r²SCAN predicts that a neutral Mo vacancy (next to 2 Mo, 4 Nb and 2 Ta) in TaNb2Mo5 (space group I4/mmm) (32-atom cell, from the pure elements) has a defect formation energy of 3.48 eV.

HSE06 predicts that ordered Cd₀.₄Hg₀.₆Te (space group Imm2) has a lattice constant a of 4.649 Å, a lattice constant b of 23.21 Å, a lattice constant c of 6.551 Å, a density of 6.880 g/cm³, a mean distance to the nearest neighbour of 2.841 Å and a shortest distance between two atoms of 2.839 Å.

PBEsol gives NbWPd2Si2 (space group P21/m) a volume of 14.5 Å³/atom.

HSE06 predicts that Sc₂FeAl₄Ge₂ (space group I4/mmm) has a density of states within about 0.2 eV of the Fermi level of 0.297 states/eV per atom.